{"formula": "BaAu2SnSi", "sg": "P4/nmm", "xc": "DFT (r2SCAN)", "electrons per atom (filled shells, Ba 5p)": 6.0, "band centre from the Fermi level (filled shells, Ba 5p) [eV]": -13.41, "electrons per atom (filled shells, Au 5d)": 9.6, "band centre from the Fermi level (filled shells, Au 5d) [eV]": -4.99, "electrons per atom (filled shells, Sn 5s)": 1.6, "band centre from the Fermi level (filled shells, Sn 5s) [eV]": -7.11}
{"formula": "YAu2Si", "sg": "Pnma", "xc": "DFT (r2SCAN)", "electrons per atom (filled shells, Y 4d)": 2.2, "band centre from the Fermi level (filled shells, Y 4d) [eV]": -3.05, "electrons per atom (filled shells, Au 5d)": 9.6, "band centre from the Fermi level (filled shells, Au 5d) [eV]": -5.29, "electrons per atom (filled shells, Si 3p)": 3.2, "band centre from the Fermi level (filled shells, Si 3p) [eV]": -3.66}
{"formula": "HgMn4Cl8", "sg": "C2/m", "xc": "r²SCAN+U", "electrons per atom (filled shells, Hg 5d)": 10, "band centre from the valence band top (filled shells, Hg 5d) [eV]": -4.29, "electrons per atom (filled shells, Mn 3d)": 5.2, "band centre from the valence band top (filled shells, Mn 3d) [eV]": -4.35, "electrons per atom (filled shells, Cl 3p)": 5.6, "band centre from the valence band top (filled shells, Cl 3p) [eV]": -4.05}
{"formula": "La5PtAg2", "sg": "Pbam", "xc": "DFT (r2SCAN)", "electrons per atom (filled shells, La 5d)": 2.2, "band centre from the Fermi level (filled shells, La 5d) [eV]": -1.57, "electrons per atom (filled shells, La 4f)": 0.1, "band centre from the Fermi level (filled shells, La 4f) [eV]": -1.65, "electrons per atom (filled shells, Pt 5d)": 8.8, "band centre from the Fermi level (filled shells, Pt 5d) [eV]": -3.78}
{"formula": "RhPt2Au", "sg": "P4/mmm", "xc": "DFT (r2SCAN)", "electrons per atom (filled shells, Rh 4d)": 8.1, "band centre from the Fermi level (filled shells, Rh 4d) [eV]": -2.90, "electrons per atom (filled shells, Pt 5d)": 9.0, "band centre from the Fermi level (filled shells, Pt 5d) [eV]": -3.20, "electrons per atom (filled shells, Au 5d)": 9.7, "band centre from the Fermi level (filled shells, Au 5d) [eV]": -4.31}
{"formula": "Sr2In3Al", "sg": "P3m1", "xc": "DFT (r2SCAN)", "electrons per atom (filled shells, In 5s)": 1.2, "band centre from the Fermi level (filled shells, In 5s) [eV]": -6.02, "electrons per atom (filled shells, In 5p)": 2.5, "band centre from the Fermi level (filled shells, In 5p) [eV]": -2.38, "electrons per atom (filled shells, Al 3p)": 2.4, "band centre from the Fermi level (filled shells, Al 3p) [eV]": -2.43}
{"formula": "Ba8RhPdPt2", "sg": "Cmmm", "xc": "DFT (r2SCAN)", "electrons per atom (filled shells, Ba 5p)": 6.0, "band centre from the Fermi level (filled shells, Ba 5p) [eV]": -13.94, "electrons per atom (filled shells, Rh 4d)": 9.1, "band centre from the Fermi level (filled shells, Rh 4d) [eV]": -1.50, "electrons per atom (filled shells, Pd 4d)": 9.7, "band centre from the Fermi level (filled shells, Pd 4d) [eV]": -2.62}
{"formula": "Ba4Ag", "sg": "Fdd2", "xc": "DFT (r2SCAN)", "electrons per atom (filled shells, Ba 5p)": 6.0, "band centre from the Fermi level (filled shells, Ba 5p) [eV]": -14.68, "electrons per atom (filled shells, Ag 4d)": 9.9, "band centre from the Fermi level (filled shells, Ag 4d) [eV]": -5.13}
{"formula": "Ni5SnSi", "sg": "P4/mmm", "xc": "DFT (r2SCAN)", "electrons per atom (filled shells, Si 3p)": 3.2, "band centre from the Fermi level (filled shells, Si 3p) [eV]": -4.27}
{"formula": "Ba2AgIrO6", "sg": "Fm-3m", "xc": "DFT (r2SCAN)", "electrons per atom (filled shells, Ag 4d)": 9.4, "band centre from the Fermi level (filled shells, Ag 4d) [eV]": -3.04, "electrons per atom (filled shells, Ba 5p)": 5.9, "band centre from the Fermi level (filled shells, Ba 5p) [eV]": -11.27, "electrons per atom (filled shells, Ir 5d)": 6.0, "band centre from the Fermi level (filled shells, Ir 5d) [eV]": -5.01}
{"formula": "Nb2TeSe3", "sg": "P3m1", "xc": "r²SCAN+rVV10", "electrons per atom (filled shells, Nb 4d)": 4.1, "band centre from the Fermi level (filled shells, Nb 4d) [eV]": -2.76, "electrons per atom (filled shells, Te 5s)": 1.8, "band centre from the Fermi level (filled shells, Te 5s) [eV]": -11.07, "electrons per atom (filled shells, Te 5p)": 4.1, "band centre from the Fermi level (filled shells, Te 5p) [eV]": -2.72}
{"formula": "NaLaNb2O7", "sg": "I-4m2", "xc": "DFT (r2SCAN)", "electrons per atom (filled shells, O 2p)": 4.9, "band centre from the valence band top (filled shells, O 2p) [eV]": -2.37}
{"formula": "Sr6MgW4O18", "sg": "P1", "xc": "r²SCAN+U", "electrons per atom (filled shells, W 5d)": 3.2, "band centre from the valence band top (filled shells, W 5d) [eV]": -5.89, "electrons per atom (filled shells, O 2p)": 5.0, "band centre from the valence band top (filled shells, O 2p) [eV]": -4.32}
{"formula": "K2Cu3FeF12", "sg": "P1", "xc": "r²SCAN+U", "electrons per atom (filled shells, F 2p)": 5.7, "band centre from the valence band top (filled shells, F 2p) [eV]": -2.98}
{"formula": "C10H6N6O3", "sg": "P-1", "xc": "r²SCAN+rVV10", "electrons per atom (filled shells, N 2p)": 2.7, "band centre from the valence band top (filled shells, N 2p) [eV]": -5.49}
{"formula": "beta-MnS", "sg": "F-43m", "xc": "DFT (r2SCAN)", "electrons per atom (filled shells, Mn 3d)": 5.3, "band centre from the valence band top (filled shells, Mn 3d) [eV]": -2.24, "electrons per atom (filled shells, S 3p)": 5.1, "band centre from the valence band top (filled shells, S 3p) [eV]": -2.89}
{"formula": "Ba3In9Sn2", "sg": "Immm", "xc": "DFT (r2SCAN)", "electrons per atom (filled shells, Sn 5s)": 1.5, "band centre from the Fermi level (filled shells, Sn 5s) [eV]": -6.86, "electrons per atom (filled shells, Sn 5p)": 2.7, "band centre from the Fermi level (filled shells, Sn 5p) [eV]": -2.70}
{"formula": "CeAg3I8", "sg": "R-3m", "xc": "r²SCAN+rVV10", "electrons per atom (filled shells, Ag 4d)": 9.8, "band centre from the Fermi level (filled shells, Ag 4d) [eV]": -3.22, "electrons per atom (filled shells, Ce 5d)": 2.1, "electrons per atom (filled shells, Ce 4f)": 1.1, "band centre from the Fermi level (filled shells, Ce 4f) [eV]": -1.10, "electrons per atom (filled shells, I 5p)": 5.3}
{"formula": "RhPd3Pt8", "sg": "P1", "xc": "DFT (r2SCAN)", "electrons per atom (filled shells, Rh 4d)": 8.1, "band centre from the Fermi level (filled shells, Rh 4d) [eV]": -2.68, "electrons per atom (filled shells, Pd 4d)": 9.2, "band centre from the Fermi level (filled shells, Pd 4d) [eV]": -2.91, "electrons per atom (filled shells, Pt 5d)": 8.9, "band centre from the Fermi level (filled shells, Pt 5d) [eV]": -3.35}
{"formula": "CsLiLa2O4", "sg": "Cmcm", "xc": "DFT (r2SCAN)", "electrons per atom (filled shells, O 2p)": 4.9, "band centre from the valence band top (filled shells, O 2p) [eV]": -1.05}
{"formula": "AgAlCr4Te8", "sg": "F-43m", "xc": "r²SCAN+rVV10", "electrons per atom (filled shells, Ag 4d)": 9.9, "band centre from the valence band top (filled shells, Ag 4d) [eV]": -4.42, "electrons per atom (filled shells, Al 3p)": 1.8, "electrons per atom (filled shells, Cr 3d)": 4.8, "band centre from the valence band top (filled shells, Cr 3d) [eV]": -2.32, "electrons per atom (filled shells, Te 5s)": 1.8}
{"formula": "cerium phosphate (CePO4)", "sg": "P2_1/c", "xc": "r²SCAN+U", "electrons per atom (filled shells, Ce 5d)": 1.1, "band centre from the valence band top (filled shells, Ce 5d) [eV]": -5.61, "electrons per atom (filled shells, Ce 4f)": 1.2, "band centre from the valence band top (filled shells, Ce 4f) [eV]": -0.23, "electrons per atom (filled shells, P 3p)": 1.0, "band centre from the valence band top (filled shells, P 3p) [eV]": -7.26}
{"formula": "CaTiN2", "sg": "P4/nmm", "xc": "DFT (r2SCAN)", "electrons per atom (filled shells, Ti 3d)": 2.3, "band centre from the valence band top (filled shells, Ti 3d) [eV]": -2.89, "electrons per atom (filled shells, N 2p)": 4.4, "band centre from the valence band top (filled shells, N 2p) [eV]": -2.25}
{"formula": "LaPd2AlSn", "sg": "P4/nmm", "xc": "DFT (r2SCAN)", "electrons per atom (filled shells, Al 3p)": 2.1, "band centre from the Fermi level (filled shells, Al 3p) [eV]": -2.63, "electrons per atom (filled shells, Sn 5s)": 1.4, "band centre from the Fermi level (filled shells, Sn 5s) [eV]": -7.61, "electrons per atom (filled shells, Sn 5p)": 2.6, "band centre from the Fermi level (filled shells, Sn 5p) [eV]": -3.12}